Simulation summary

orthorhombic Hg₂Cd₃Se₂S₃ (Imm2, orthorhombic) by HSE06 hybrid DFT => ΔH_f -0.54 eV per atom
CaY2O4 (Fd-3m) by MACE-MPA-0 (machine-learned potential) => ΔH_f -3.50 eV per atom